crystal & system & functional & remark & core-level Si 2p3/2 binding-energy shift (relative to Si bonded to 4 O in gaseous Si(OEt)4) [eV] \\
\hline
a-SiO$_2$ functionalized with OH at 4.1 groups/nm² & Si atom (in a molecule with no bond to the surface; bonded to 4 O) of intact adsorbed Si(OEt)4, coverage 0.69 per nm² & PBEsol ΔSCF on r²SCAN+rVV10 geometries & not checked against measurements; one small patch, and a learned potential made the glass; the surface is metastable, as it has a lower form & 0.45 \\